First-principles data

formula	space group	system	theory	remark	ΔEf [eV]
Sc8Te	P-62m, no. 189	neutral Sc-site vacancy (VSc) (11-fold site), 27-atom simulation cell, Sc-rich chemical potentials	PBEsol	-	1.9
In3Ga4AsSb6	P1, no. 1	neutral Sb-site vacancy (VSb) (site 2 of 6), relative to the pure elements, supercell of 28 atoms	PBEsol	-	2.1
NbMoSn2S8	Pmm2, no. 25	neutral S-site vacancy (VS) (next to 1 Nb and 2 Sn), relative to the pure elements, supercell of 24 atoms	MACE-MPA-0 (machine-learned potential)	doubtful: it includes the strain energy of another functional's geometry	0.3
AgAl	I4mm	neutral Ag vacancy (site 2 of 4), 24-atom cell, Al-rich	mBEEF	doubtful: it includes the strain energy of another functional's geometry	0.6
Hf4VC5	I4/mmm, no. 139	neutral Hf-site vacancy (v_Hf) (site 2 of 2), relative to the pure elements, supercell of 50 atoms	HSE06	doubtful: it includes the strain energy of another functional's geometry	9.2
In5NP2As2	Cm, no. 8	neutral interstitial In (In_i), relative to the pure elements, supercell of 30 atoms	PBEsol+D3(BJ)	doubtful: it includes the strain energy of another functional's geometry	1.9
Zr2Nb2C3	R-3m, no. 166	neutral C-site vacancy (VC) (next to 6 Nb), relative to the pure elements, supercell of 28 atoms	vdW-DF3-opt2	doubtful: it includes the strain energy of another functional's geometry	0.5
W3MoSe3Te5	Cm	neutral Se vacancy (site 2 of 3), 24-atom cell, from the pure elements	r²SCAN+rVV10	-	3.5
Sr2MgZn4Si3	P-4m2	neutral N interstitial, 30-atom cell, from the pure elements	r²SCAN+SOC	doubtful: it includes the strain energy of another functional's geometry	-0.1
Al3N2As	P3m1, no. 156	neutral N-site vacancy (VN) (site 3 of 4), relative to the pure elements, supercell of 36 atoms	PBEsol	-	4.8
Sc3ZrN4	Cmmm	neutral Zr vacancy, 32-atom cell, from the pure elements	r²SCAN+D3(BJ)	-	5.7
Ti3Ru2Sn3	P-62m, no. 189	neutral Sn on the Ru site (SnRu), relative to the pure elements, supercell of 24 atoms	AM05	-	1.3
Ba3Ti2PbO9	P-3m1, no. 164	neutral Ba-site vacancy (VBa) (site 2 of 2), relative to the pure elements, supercell of 30 atoms	r2SCAN	-	9.8
Ti2In2N	R-3m, no. 166	neutral In on the Ti site (InTi), relative to the pure elements, supercell of 35 atoms	PBEsol	-	3.5
SnGe7Se7Te	Pm, no. 6	neutral Cu interstitial defect (Cu_i), relative to the pure elements, supercell of 32 atoms	rVV10	-	1.0
RuAg2Zn5	Fmmm	neutral Ag vacancy, 32-atom cell, from the pure elements	LDA	doubtful: it includes the strain energy of another functional's geometry	1.3
W2N	P63/mmc	neutral W vacancy, 24-atom cell, W-rich	r2SCAN	-	2.2
LiNiH3	Pm-3m	neutral Ni vacancy, 40-atom cell, from the pure elements	PET-OMat-S (machine-learned potential)	-	0.9
CaBi2O6	P-31m	neutral He interstitial, 27-atom cell, from the pure elements	MS-B86bl	doubtful: it includes the strain energy of another functional's geometry	0.9
HfTi3C2	P63/mmc	neutral N interstitial, 48-atom cell, from the pure elements	HSE06	doubtful: it includes the strain energy of another functional's geometry	-3.8
Sn3Ge2Si3	P3m1, no. 156	neutral Si-site vacancy (VSi) (site 3 of 3), relative to the pure elements, supercell of 32 atoms	PBEsol	-	-0.4
MgYSn2	I-42m, no. 121	neutral Mg on the Y site (MgY) (12-fold site), relative to the pure elements, supercell of 32 atoms	LDA	doubtful: it includes the strain energy of another functional's geometry	2.3
LiHfPtAl	F-43m, no. 216	neutral Li-site vacancy (VLi), relative to the pure elements, supercell of 32 atoms	rSCAN	doubtful: it includes the strain energy of another functional's geometry	0.9
SnGe5Si2	Amm2, no. 38	neutral Ge-site vacancy (VGe) (site 2 of 4), relative to the pure elements, supercell of 32 atoms	MACE-MPA-0 (machine-learned potential)	-	2.0
CoPt3Ni2	C2/m, no. 12	neutral Pt on the Ni site (PtNi) (site 3 of 3), relative to the pure elements, supercell of 36 atoms	BEEF-vdW	doubtful: it includes the strain energy of another functional's geometry	0.5
TiCo2NiSi2	P21/m	neutral Co-on-Ni antisite, 24-atom cell, from the pure elements	HSE06	doubtful: it includes the strain energy of another functional's geometry	0.6
LaPd2O4	I41/a, no. 88	neutral La-site vacancy (VLa), relative to the pure elements, supercell of 28 atoms	LAK	doubtful: it includes the strain energy of another functional's geometry	12.9
K2PbZrSe4	P2/m, no. 10	neutral K on the Zr site (KZr), relative to the pure elements, supercell of 32 atoms	PBEsol	-	3.3
PdAu3Al	C2/m	neutral Pd vacancy, 30-atom cell, from the pure elements	PBEsol	-	1.5
HfTi4Al2C3	R-3m, no. 166	neutral C-site vacancy (VC) (next to 3 Hf and 3 Ti), relative to the pure elements, supercell of 40 atoms	r²SCAN+SOC	doubtful: it includes the strain energy of another functional's geometry	2.8
Y8Ge3PS4	R-3m	neutral S-on-Ge antisite, 32-atom cell, from the pure elements	LDA	doubtful: it includes the strain energy of another functional's geometry	-2.7
Hf5Nb3CN7	Pm, no. 6	neutral interstitial C (C_i), relative to the pure elements, supercell of 32 atoms	PET-MAD-S 1.6 (machine-learned potential)	-	4.4